With r2SCAN, we obtain for Y2Sc2SeS3 in Pm an electronic DOS in a window of about ±0.4 eV centered on the Fermi energy of 0.405 states/eV per atom, a max. Γ phonon freq. (computed cell) of 329.1 cm^-1 and an alloy formation enthalpy from the R3m parent compounds YScSe₂ and YScS₂ of 30.49 meV atom⁻¹.

With AM05, we obtain for TiAl5 in R-3c an electronic DOS in a window of about ±0.4 eV centered on the Fermi energy of 0.611 states/eV per atom.

Calculations on trigonal Pd₂RhAl₃ in P3̄m1 with HSE06 yield an electronic DOS in a window of about ±0.4 eV centered on the Fermi energy of 0.356 states/eV per atom.

With rVV10, we obtain for orthorhombic NbCo in Pmma an electronic DOS in a window of about ±0.4 eV centered on the Fermi energy of 1.203 states/eV per atom and a max. Γ phonon freq. (computed cell) of 239.1 cm^-1.

With BEEF-vdW, we obtain for monoclinic LaLuSeS in Cm an electronic DOS in a window of about ±0.4 eV centered on the Fermi energy of 0.529 states/eV per atom.

With r2SCAN+SOC, we obtain for hexagonal TiMoCN in P6̄ (on the lattice of ZrMoCN) an electronic DOS in a window of about ±0.4 eV centered on the Fermi energy of 0.450 states/eV per atom.

With HSE06, we obtain for monoclinic BaSr₂LaO₄ in Cm an electronic DOS in a window of about ±0.4 eV centered on the Fermi energy of 0.192 states/eV per atom, a max. Γ phonon freq. (computed cell) of 369.8 cm^-1 and an alloy formation enthalpy from the C2/m parent compounds Ba₃LaO₄ and Sr₃LaO₄ of 0.857 meV atom⁻¹.

With SG4, we obtain for monoclinic Au₂SnBi₂ in P2₁/m an electronic DOS in a window of about ±0.4 eV centered on the Fermi energy of 0.421 states/eV per atom.

With r2SCAN, we obtain for RuRhAu2 in F222 an electronic DOS in a window of about ±0.4 eV centered on the Fermi energy of 1.272 states/eV per atom, a max. Γ phonon freq. (computed cell) of 200.2 cm^-1 and an alloy formation enthalpy from the I41/amd parent compounds RhAu and RuAu of 44.34 meV atom⁻¹.

Calculations on MoWIrNi in Fmmm with optPBE-vdW yield an electronic DOS in a window of about ±0.4 eV centered on the Fermi energy of 0.766 states/eV per atom and an alloy formation enthalpy from the Pmmm parent compounds Mo₂IrNi and W₂IrNi of -2.806 meV atom⁻¹.

Calculations on monoclinic YB in P2₁/m with LDA yield an electronic DOS in a window of about ±0.4 eV centered on the Fermi energy of 0.680 states/eV per atom.

With PBEsol, we obtain for orthorhombic NbAu₄ in Fmmm (remark: doubtful: it relaxed to a cell whose proportions differ from the given one's by over 8%) an electronic DOS in a window of about ±0.4 eV centered on the Fermi energy of 0.502 states/eV per atom and a max. Γ phonon freq. (computed cell) of 215.1 cm^-1.